DFT results

VASP (PBE) gives chlorine on the Ge(111) surface strained by +1.2% an E_grafting of -0.452 eV per site, an ionization potential of 6.01 eV and a χ of 6.01 eV.

DFT (r2SCAN) predicts that the (121) surface of MgMoO3 (P-1) has a surface energy of 1.4 J/m^2.

hybrid DFT (HSE06) gives delta-lanthanum metaborate a calculated energy band gap of 6.9 eV.

DFT (r2SCAN) predicts that UPt (Cmcm) has a mass per unit volume of 15.70 g/cm^3, a formation energy with respect to competing phases of -78 meV atom⁻¹, an E_coh per atom of 6.42 eV per atom and an electronic density of states at the Fermi level N(EF) of 1.18 per eV per atom.